Simulation summary

r²SCAN+D3(BJ) predicts that a two-dimensional (2D) nanosheet of InTeI (P2₁/c) (2 ML) has a mean distance to the nearest neighbour of 2.891 Å, a height between the outermost atoms of 10.84 Å and a mean spacing of the layers of 7.029 Å.
r²SCAN+D3(BJ) predicts that a two-dimensional (2D) nanosheet of ordered MoS₁.₅Se₀.₅ (Cm) (2 ML) has a mean distance to the nearest neighbour of 2.419 Å, a height between the outermost atoms of 9.530 Å and a mean spacing of the layers of 6.267 Å.
DFT (PBE) gives HfPdBi(110) (I4mm) (7.2 Å slab) a mean distance to the nearest neighbour of 2.809 Å, a distance between the film's outermost nuclei of 5.014 Å and a shortest distance between two atoms of 2.634 Å.
DFT (PBEsol) predicts that L12 NaPb₃(111) (11.2 Å slab) has a mean distance to the nearest neighbour of 3.292 Å, a distance between the film's outermost nuclei of 8.834 Å and a shortest distance between two atoms of 3.246 Å.
DFT (PBEsol) gives the (100) surface of Ag2NiSn (P4/nmm) (4.2 Å film) a mean distance to the nearest neighbour of 2.613 Å, a distance between the film's outermost nuclei of 2.411 Å and a shortest distance between two atoms of 2.515 Å.
r2SCAN meta-GGA predicts that a (111) film of Sc (about 8 Å thick, with Zr for the outermost Sc) has a mean distance to the nearest neighbour of 3.160 Å, a height between the outermost atoms of 5.050 Å and a distance from a replaced site to the nearest atom of the rest of the film of 3.160 Å.
DFT (PBE) predicts that CoNiSi₄(112̄0) (R3̄m) (7.6 Å slab) has a mean distance to the nearest neighbour of 2.327 Å, a distance between the film's outermost nuclei of 5.844 Å and a shortest distance between two atoms of 2.300 Å.
PBE+D3(BJ) gives a two-dimensional (2D) nanosheet of ordered InTe₀.₅Se₀.₅ (R3m) (2 ML) a mean distance to the nearest neighbour of 2.747 Å, a height between the outermost atoms of 13.99 Å and a mean spacing of the layers of 8.517 Å.
rev-vdW-DF2 predicts that a two-dimensional (2D) nanosheet of orthorhombic stannous selenide (Pnma) (2 ML) has a mean distance to the nearest neighbour of 2.744 Å, a height between the outermost atoms of 8.729 Å and a mean spacing of the layers of 5.816 Å.
DFT (PBE) predicts that ordered In₀.₈Al₀.₂As(010) (Cm) (8.6 Å slab) has a mean distance to the nearest neighbour of 2.583 Å, a distance between the film's outermost nuclei of 7.123 Å and a shortest distance between two atoms of 2.459 Å.
DFT (PBE) gives Hf₃TiC₂N₂(110) (P4mm) (9.1 Å slab) a mean distance to the nearest neighbour of 2.159 Å, a distance between the film's outermost nuclei of 7.057 Å and a shortest distance between two atoms of 1.989 Å.
DFT (PBEsol) gives ScNbGa₂Sb₂(010) (Amm2) (5.9 Å slab) a mean distance to the nearest neighbour of 2.787 Å, a distance between the film's outermost nuclei of 4.288 Å and a shortest distance between two atoms of 2.706 Å.
DFT (PBE) gives cubic boron monoarsenide(110) (5.1 Å slab) a mean distance to the nearest neighbour of 2.049 Å, a distance between the film's outermost nuclei of 3.780 Å and a shortest distance between two atoms of 2.037 Å.
DFT (PBE) gives the (010) surface of BaSbCl (Cc) (5.3 Å film) (remark: doubtful: the cells may differ in a second way, such as a distortion that only some of them made, so their differences needn't come from the stated change) a mean distance to the nearest neighbour of 2.871 Å, a distance between the film's outermost nuclei of 6.358 Å and a shortest distance between two atoms of 2.680 Å.
DFT (PBEsol) gives PtNiSi₂(010) (Pmc2₁) (5.8 Å slab) a mean distance to the nearest neighbour of 2.299 Å, a distance between the film's outermost nuclei of 4.505 Å and a shortest distance between two atoms of 2.274 Å.
DFT (PBE) gives the (11-20) surface of GaAlN2 (P3m1) (7.9 Å film) a mean distance to the nearest neighbour of 1.873 Å, a distance between the film's outermost nuclei of 6.465 Å and a shortest distance between two atoms of 1.804 Å.